Al1 La2 O6 Ru1 (space group P4/mmm) (at 8 GPa) was studied in DFT (PBEsol), where its density of states within about 0.2 eV of the Fermi level equals 0.342 states/eV per atom.

Within DFT (PBE), Al1 Cu1 Pt1 (space group P3m1) (on the lattice of NiCuAl) is found to have a density of states within about 0.2 eV of the Fermi level of 0.457 states/eV per atom and a mean Fermi velocity of 7.128 10⁵ m/s.

Al1 Ir2 Mg1 (space group Fm$\bar{3}$m) was studied in PW91, where its density of states within about 0.2 eV of the Fermi level equals 0.279 states/eV per atom and its mean Fermi velocity equals 9.520 10⁵ m/s.

Within r2SCAN meta-GGA, C1 Mo1 N2 Nb2 (space group P$\bar{6}$m2) is found to have a density of states within about 0.2 eV of the Fermi level of 0.291 states/eV per atom.

Ga2Al2N3Sb (space group P3m1) was studied in DFT (PBE), where its density of states within about 0.2 eV of the Fermi level equals 0.145 states/eV per atom.

Within DFT-LDA, Ca1 Cd1 O2 (space group P4/mmm) (remark: doubtful: the k-mesh, or the interpolation on it, may be too coarse) is found to have a density of states within about 0.2 eV of the Fermi level of 0.095 states/eV per atom.

ordered PtSi$_{0.25}$Ge$_{0.75}$ (space group Pm) was studied in DFT (PBEsol), where its density of states within about 0.2 eV of the Fermi level equals 0.258 states/eV per atom.

Within DFT (PBEsol), Hf1 Ru4 Si4 Sr1 (space group C2/m) (+0.8% biaxial strain in the (010) plane) is found to have a density of states within about 0.2 eV of the Fermi level of 0.500 states/eV per atom, an energy relative to the unstrained cell of 1.610 meV/atom and a mean in-plane stress, positive in tension of 1.987 GPa.

Within WC, Pb2 Pd1 (space group I4/mcm) (at 2 GPa) is found to have a density of states within about 0.2 eV of the Fermi level of 0.478 states/eV per atom.

Ni1 Pt1 Si2 (space group Pmn2$_{1}$) (+1.12% shear strain between [010] and [100]) was studied in DFT (PBE), where its density of states within about 0.2 eV of the Fermi level equals 0.293 states/eV per atom, its energy relative to the unstrained cell equals 0.424 meV/atom and its shear stress equals 0.877 GPa.

TiTaSi4 (space group Amm2) was studied in DFT (PBE), where its density of states within about 0.2 eV of the Fermi level equals 0.432 states/eV per atom.

Ga3 P4 Sb1 (space group R3m) was studied in LAK, where its density of states within about 0.2 eV of the Fermi level equals 0.275 states/eV per atom.

CoSnF6 (space group Fm-3m) was studied in r2SCAN meta-GGA (remark: doubtful: the run may have ended in a false, metastable or unconverged electronic or spin state), where its density of states within about 0.2 eV of the Fermi level equals 1.034 states/eV per atom.

Within PBE+D3(BJ), Br1 Hg2 Sb1 (space group R3m) is found to have a density of states within about 0.2 eV of the Fermi level of 0.165 states/eV per atom and a mean Fermi velocity of 3.452 10⁵ m/s.

SbNbS4 (space group P-6m2) (-1% biaxial strain in the (0001) plane) was studied in MS2, where its density of states within about 0.2 eV of the Fermi level equals 0.593 states/eV per atom.

fcc iridium (space group Fm$\bar{3}$m) was studied in revPBE, where its density of states within about 0.2 eV of the Fermi level equals 0.954 states/eV per atom, its mean Fermi velocity equals 7.660 10⁵ m/s, its shear modulus (Hill average) equals 217.2 GPa, its Young's modulus (Hill average) equals 536.5 GPa, its elastic constant C11 equals 569.4 GPa and its elastic constant C12 equals 222.2 GPa. As measured, it has a shear modulus of 210 GPa (fcc, 298 K, annealed), a Young's modulus of 524 GPa (fcc), a C11 of 580 GPa (single crystal, 300 K) and a C12 of 242 GPa (fcc, 298 K).

Within DFT (PBEsol), Al2 Co1 Rh1 (space group P4/mmm) (at 12 GPa) is found to have a density of states within about 0.2 eV of the Fermi level of 0.361 states/eV per atom, a spin polarisation near the Fermi level of 13.18 % and a largest spin moment on one atom of 0.184 μB.

Within optB88-vdW, La2CdSiO6 (space group P4/mmm) (on the lattice of La2NiSiO6) (remark: doubtful) is found to have a density of states within about 0.2 eV of the Fermi level of 0.122 states/eV per atom.

Within r2SCAN meta-GGA, SrRu2As2 (space group I4/mmm) (-3% uniaxial strain along [100]) is found to have a density of states within about 0.2 eV of the Fermi level of 0.358 states/eV per atom, an energy relative to the unstrained cell of 7.511 meV/atom and a uniaxial stress, positive in tension of -3.741 GPa.

Al4 Mo1 Ti1 (space group Amm2) was studied in DFT-LDA, where its density of states within about 0.2 eV of the Fermi level equals 0.625 states/eV per atom.

Within DFT (PBE), Ni1 Pd1 Pt1 Ru3 (space group Pmm2) (-1% biaxial strain in the (001) plane) is found to have a density of states within about 0.2 eV of the Fermi level of 1.465 states/eV per atom, an energy relative to the unstrained cell of 3.455 meV/atom and a mean in-plane stress, positive in tension of -3.977 GPa.

TiCoNi2Al2 (space group Amm2) was studied in WC, where its density of states within about 0.2 eV of the Fermi level equals 0.628 states/eV per atom.

Within DFT-LDA, Na2 Se4 Si1 Zn1 (space group P$\bar{3}$m1) (remark: doubtful) is found to have a density of states within about 0.2 eV of the Fermi level of 0.454 states/eV per atom.

BaPbGe2O6 (space group P4/mmm) was studied in SCAN (remark: doubtful), where its density of states within about 0.2 eV of the Fermi level equals 0.015 states/eV per atom.